{"compound": "reaction Ru(C6H6)(chd)* → Ru(cyclo[CCHCHCHCHCH])(chd)* + H* on Ru(0001) precovered with 1.3 chd per nm²", "system": "1.59 nm² cell, chd: 1,3-cyclohexadiene", "method": "harmonic transition-state theory on rev-vdW-DF2", "remark": "this method missed its lab check on clean surfaces' barriers; the search may have missed a lower arrangement of the layer; may be too fast, as any rise to the separated fragments isn't counted", "200 °C forward rate constant, log10(k/s⁻¹)": 7.6, "300 °C forward rate constant, log10(k/s⁻¹)": 8.6, "400 °C forward rate constant, log10(k/s⁻¹)": 9.3}
{"compound": "V3S", "space_group": "I-42m", "system": "r2SCAN structure", "method": "HSE06", "ballistic conductance per unit area across the (001) plane [×10¹⁵ S/m²]": 0.456, "ballistic conductance per unit area across the (100) plane [×10¹⁵ S/m²]": 0.267, "ballistic conductance per unit area across the (110) plane [×10¹⁵ S/m²]": 0.256, "ballistic conductance per unit area across the (101) plane [×10¹⁵ S/m²]": 0.428, "ballistic conductance per unit area across the (111) plane [×10¹⁵ S/m²]": 0.407}
{"compound": "gaseous NbCl4(OH2)", "system": "name: aquatetrachloroniobium", "method": "ωB97M-V//ωB97X-D3(BJ)", "remark": "not checked against measurements", "adiabatic electron affinity [eV]": 2.52}
{"compound": "Ga2O3 in the amorphous phase", "system": "Ga atom (bonded to 4 O; to 5 O without the defect; 1.97 Å from the defect) at an O vacancy (charge +2; the missing O was bonded to 3 Ga; nearest metals Ga at 1.7 Å, Ga at 2.0 Å, Ga at 2.0 Å, Ga at 3.0 Å and Ga at 3.5 Å)", "method": "r²SCAN", "remark": "such values missed their lab check; a learned potential made the glass; includes a lasting rearrangement of the glass", "⁷¹Ga QCC (C_Q) [MHz]": -8.0, "asymmetry η_Q of the quadrupole coupling tensor": 0.06}
{"compound": "P in place of one Si atom in the top plane of the Si-terminated hexagonal MoSi2(10-11) surface", "method": "BEEF-vdW on rescaled rev-vdW-DF2 geometries", "remark": "the same calculation in rev-vdW-DF2 missed its lab check on pure metals", "substitution energy of P for Si (P referenced to gas-phase PH3 minus 3/2 H2, Si to solid Si) [eV]": -0.89, "segregation energy E_seg with respect to the same type of site at a depth of 4.5 Å (negative if this site is favoured) [eV]": -1.03}
{"compound": "bixbyite indium(III) oxide", "system": "substitutional iron on the indium site, charge +2, spin 3/2, on the In site with 6 O at a mean 2.18 Å, about S6 symmetry, nucleus: O with 1 Fe at 1.91 Å and 3 In at 2.25 to 2.33 Å, 1.91 Å from the atom with the most spin, mean of 6 alike", "method": "r2SCAN on HSE06 geometries", "¹⁷O quadrupolar coupling constant C_Q [MHz]": -5.86, "spin-up minus spin-down electron count in the atom's Voronoi cell [electrons]": 0.011}
{"compound": "V_O–H complex near the a-Al2O3/a-SiO2 interface", "system": "0.6 Å into the amorphous Al2O3 from interface 1", "method": "TASK", "remark": "one site in one model; one charge is only metastable; the passivant doesn't stay bonded at the defect; includes a wider rearrangement of the stack; its depth differs with its charge; the same calculation in HSE06 missed its lab check", "E_t − E_v (+2/+1), a-Al2O3 [eV]": -2.25}
{"compound": "gaseous CoOI", "system": "name: iodooxocobalt", "method": "ωB97M-V//ωB97X-D3(BJ)", "remark": "not checked against measurements", "adiabatic electron affinity [eV]": 3.02}
{"compound": "amorphous gallium zinc oxide with an atomic Ga:Zn ratio of 1:2", "system": "O atom (bonded to 2 Ga and 1 Zn at 1.87 to 2.04 Å), defect-free, quenched sample 2", "method": "r²SCAN", "remark": "such values missed their lab check; a learned potential made the glass", "¹⁷O NMR quadrupolar coupling parameter C_Q [MHz]": 5.26, "asymmetry η_Q of the quadrupole coupling tensor": 0.21}
{"compound": "gas-phase reaction Ge(NEtMe)2 → Ge(NHMe)(NEtMe) + C2H4", "method": "PBE0-D3(BJ)", "absolute value of the TS imaginary frequency [cm⁻¹]": 802, "internuclear distance of the partially broken C-H bond in the activated complex [Å]": 1.762, "internuclear distance of the partially broken N-C bond in the activated complex [Å]": 1.543, "d_TS(N-H), forming bond [Å]": 1.129}
{"compound": "amorphous mixed oxide of indium, gallium and zinc in the atomic proportions 2:1:1", "system": "In atom (bonded to 5 O; to 6 O without the defect; 2.13 Å from the defect) at an O vacancy (charge 0; the missing O was bonded to 3 In and 1 Zn; nearest metals Zn at 1.7 Å, In at 2.1 Å, In at 2.1 Å, In at 2.6 Å and In at 3.5 Å)", "method": "r²SCAN", "remark": "such values missed their lab check, which had only other elements; a learned potential made the glass", "quadrupole coupling constant C_Q of ¹¹⁵In [MHz]": -219, "asymmetry η_Q of the quadrupole coupling tensor": 0.37}
{"compound": "fcc Cu(110) with a thin melt-quenched SiC overlayer", "system": "layer of 44 atoms per nm², mean of 2 samples, 108 Å² surface cell", "method": "PBEsol + Boltzmann transport", "remark": "the same calculation in r2SCAN missed its lab check; a learned potential made the layer", "non-specularity 1 − p of electron scattering (0 if specular)": 0.978, "(ρ_film − ρ_0)·t/2 for a thick film with two identical surfaces, averaged over current directions [μΩ cm nm]": 12.82, "(ρ − ρ_bulk)·d per surface of a thick film, current parallel to [1-10] [μΩ cm nm]": 13.22, "(ρ − ρ_bulk)·d per surface of a thick film, current parallel to [001] [μΩ cm nm]": 12.43}
{"compound": "amorphous gallium zinc oxide with an atomic Ga:Zn ratio of 1:1", "system": "Zn atom (neighbours O at 1.89, 1.97 and 2.02 Å; nearest metal Ga at 2.78 Å; 1.72 Å from the defect) at an O vacancy (charge +1; the missing O was bonded to 1 Ga and 2 Zn; nearest metals Zn at 1.7 Å, Ga at 1.9 Å, Zn at 2.1 Å, Ga at 3.1 Å and Ga at 3.4 Å)", "method": "LAK on r2SCAN geometries", "remark": "a learned potential made the glass; this form is never the stable one in HSE06", "l = 0 component of the spin population in the atom's PAW augmentation sphere [electrons]": 0.033, "on-site p spin magnetisation within the PAW radius [electrons]": 0.052, "d component of the site-projected spin magnetisation (PAW sphere) [electrons]": 0.016}
{"compound": "the reaction Rh(CH3C(O)CC(CH3)O)(CO)2* → Rh(CO)2* + CH3C(O)CC(CH3)O* on Al/Rh-terminated RhAl(110)", "method": "rev-vdW-DF2", "remark": "this method puts whole depositions too far uphill", "energy of reaction with all species adsorbed separately [eV]": -0.54}
{"compound": "an isolated pair of neutral H and Al atoms", "system": "lowest electronic state found, classical scattering by the repulsive part of the potential, by centre-of-mass energy", "method": "scalar-relativistic CCSD(T)", "remark": "not checked against measurements", "MTCS at 100 eV [Å²]": 0.642, "MTCS at 300 eV [Å²]": 0.226, "MTCS at 1000 eV [Å²]": 0.0631}
{"compound": "dihafnium sulfide", "space_group": "P6_3/mmc, no. 194", "system": "r2SCAN structure", "method": "r²SCAN", "average Fermi velocity [×10⁵ m/s]": 4.42}